First-principles data

Compound & Symmetry & System & Method & Remark & Result \\
\hline
Mg2ScSn & P4/mmm & neutral Sc_Sn, 32 atoms/cell & DFT (PBEsol) & - & density of states within about 0.4 eV of the Fermi level 0.572 states/eV per atom \\
SrPdNiZn & R3m & neutral Pd_Ni, 32 atoms/cell & DFT (PBEsol) & - & density of states within about 0.4 eV of the Fermi level 0.489 states/eV per atom \\
Na2MnTiS4 & P2/m & Ag_Mn, on 1 of 4 sublattice sites & r2SCAN meta-GGA & - & density of states within about 0.4 eV of the Fermi level 0.261 states/eV per atom; spin polarisation near the Fermi level 11.17 %; net spin moment of the cell 4.426 μB; largest spin moment on one atom 4.295 μB \\
La2PdCu3Sn4 & C222 & Sb_Sn (site 2 of 3), on 1 of 12 sublattice sites & HSE06 hybrid DFT & - & density of states within about 0.4 eV of the Fermi level 0.346 states/eV per atom \\
Ba2SrPt7B2 & C2/m & neutral Ba vacancy, 36-atom cell & r2SCAN meta-GGA & - & density of states within about 0.4 eV of the Fermi level 0.270 states/eV per atom \\
NiAl2O4 & I4_1/amd & Be_Al, on 1 of 8 sublattice sites & rev-vdW-DF2 & - & density of states within about 0.4 eV of the Fermi level 0.367 states/eV per atom; spin polarisation near the Fermi level -99.33 %; net spin moment of the cell 9 μB; largest spin moment on one atom 1.656 μB \\
Fe3ZnC & Pm-3m & Au substituting for Zn, 1 in 8 & HSE06 hybrid DFT & doubtful: the cells may differ in a second way, such as a distortion that only some of them made, so their differences needn't come from the stated change & density of states within about 0.4 eV of the Fermi level 0.260 states/eV per atom; spin polarisation near the Fermi level -50.58 %; net spin moment of the cell 66.49 μB; largest spin moment on one atom 3.050 μB \\
CdGdPd2 & Fm-3m & - & HLE17 & - & density of states within about 0.4 eV of the Fermi level 1.466 states/eV per atom; spin polarisation near the Fermi level -66.98 %; largest spin moment on one atom 6.516 μB \\
NiAl5 & I4/mcm & Si substituting for Al (10-fold site), 1 in 40 & HSE06 hybrid DFT & - & density of states within about 0.4 eV of the Fermi level 0.234 states/eV per atom \\
Cs2VCl4Br2 & I4/mmm & Ba_Cs, on 1 of 8 sublattice sites & r2SCAN+D3(BJ) & - & density of states within about 0.4 eV of the Fermi level 0.253 states/eV per atom; spin polarisation near the Fermi level 99.94 %; net spin moment of the cell 5 μB; largest spin moment on one atom 1.240 μB \\
Ca4CuAg3Co2O4S4 & C222 & - & BEEF-vdW & doubtful: the average over energy may be far from the value at the Fermi level itself, and can even change the other way & density of states within about 0.4 eV of the Fermi level 0.412 states/eV per atom \\
Pt7Ge & Fm-3m & neutral Ge-on-Pt antisite (next to 12 Pt), 32-atom cell & r2SCAN+rVV10 & - & density of states within about 0.4 eV of the Fermi level 0.809 states/eV per atom \\
Pt9Cu2Ga & P4/mmm & - & DFT (PBEsol) & - & density of states within about 0.4 eV of the Fermi level 0.812 states/eV per atom \\
CaCu3S3 & R-3 & neutral S_i, 28 atoms/cell & vdW-DF-C09 & - & density of states within about 0.4 eV of the Fermi level 0.536 states/eV per atom \\
TiTa3Co8 & P-4m2 & neutral Ti_Ta (next to 12 Co and 4 Ta), 24 atoms/cell & r2SCAN meta-GGA & - & density of states within about 0.4 eV of the Fermi level 1.121 states/eV per atom; spin polarisation near the Fermi level 1.16 %; net spin moment of the cell 21.39 μB; largest spin moment on one atom 1.478 μB \\
Ti2VB2 & P4/mbm & neutral Ti_V, 30 atoms/cell & DFT (PBEsol) & - & density of states within about 0.4 eV of the Fermi level 0.879 states/eV per atom \\
AuNiSb & F-43m & - & rSCAN & - & density of states within about 0.4 eV of the Fermi level 0.531 states/eV per atom \\
Rh3Cu3S8 & R-3m & - & optB88-vdW & - & density of states within about 0.4 eV of the Fermi level 0.644 states/eV per atom \\
Co2Si & Pnma & Ni_Si, on 1 of 8 sublattice sites & r2SCAN meta-GGA & - & density of states within about 0.4 eV of the Fermi level 0.689 states/eV per atom; spin polarisation near the Fermi level -43.98 %; net spin moment of the cell 16.65 μB; largest spin moment on one atom 1.488 μB \\
CuAl2O4 spinel & - & - & r2SCAN+D3(BJ)-ATM & - & density of states within about 0.4 eV of the Fermi level 0.424 states/eV per atom; spin polarisation near the Fermi level -97.09 %; largest spin moment on one atom 0.673 μB \\
LaRhGa6 & P4/mmm & neutral V_Rh, 32 atoms/cell & DFT (PBEsol) & - & density of states within about 0.4 eV of the Fermi level 0.342 states/eV per atom \\
Sc5Ga2Si & Fmmm & neutral Ga_Si, 32 atoms/cell & r2SCAN meta-GGA & - & density of states within about 0.4 eV of the Fermi level 0.955 states/eV per atom \\
NiAs-type PtSn & P6_3/mmc & Lu_Pt, on 1 of 16 sublattice sites & r2SCAN+SOC & - & density of states within about 0.4 eV of the Fermi level 0.409 states/eV per atom \\
SrAu2Ga & P6_3/mmc & Cd_Au, on 1 of 16 sublattice sites & HSE06 hybrid DFT & - & density of states within about 0.4 eV of the Fermi level 0.397 states/eV per atom \\
WPt14Pd & P4/mmm & neutral V_Pt (site 5 of 5), 32 atoms/cell & r2SCAN meta-GGA & - & density of states within about 0.4 eV of the Fermi level 1.105 states/eV per atom \\
ZrIrAs & P31m & neutral V_As (next to 3 Ir and 6 Zr), 27 atoms/cell & PBEsol+SOC & - & density of states within about 0.4 eV of the Fermi level 0.592 states/eV per atom \\
Li2ZnSi & P-3m1 & - & HSE06 hybrid DFT & - & density of states within about 0.4 eV of the Fermi level 0.062 states/eV per atom \\
Nb4AuZnC2 & P-6m2 & neutral C interstitial, 32-atom cell & BLYP & - & density of states within about 0.4 eV of the Fermi level 0.460 states/eV per atom \\
MnSe & R-3m & neutral Se_Mn (7-fold site), 24 atoms/cell & MS1 & not the ground state & density of states within about 0.4 eV of the Fermi level 0.427 states/eV per atom; spin polarisation near the Fermi level 16.87 %; net spin moment of the cell 47.23 μB; largest spin moment on one atom 4.288 μB \\
ordered HfSe1.75Te0.25 & P3m1 & - & r2SCAN meta-GGA & - & density of states within about 0.4 eV of the Fermi level 0.153 states/eV per atom \\
EuAl3B4O12 & R32 & S_O (site 2 of 3), on 1 of 24 sublattice sites & r2SCAN meta-GGA & - & density of states within about 0.4 eV of the Fermi level 0.173 states/eV per atom; spin polarisation near the Fermi level 44.26 %; net spin moment of the cell 12.01 μB; largest spin moment on one atom 6.132 μB \\
Co3GaAl2Zn & C2/m & - & r2SCAN meta-GGA & doubtful & density of states within about 0.4 eV of the Fermi level 0.385 states/eV per atom; spin polarisation near the Fermi level -3.53 %; largest spin moment on one atom 0.739 μB \\